Simulation summary

α-cristobalite SiO2(101) surface with 4.9 single silanol groups per nm², C atom (in C9H17N2Zr; bonded to 3 H and N; one of 4 alike) of the adsorbed product of the step O-H* + ZrCp(NMe2)3 → O-Zr(C5H5)(NMe2)2* + HNMe2, coverage 0.61 per nm²
functional: r2SCAN+rVV10
remark: the product may have lower forms
shortest C-H bond distance: 1.09 Å
maximum C–H bond length: 1.10 Å
carbon–nitrogen bond length: 1.44 Å
height above the topmost non-hydrogen atom of the adsorbate-free surface: 3.1 Å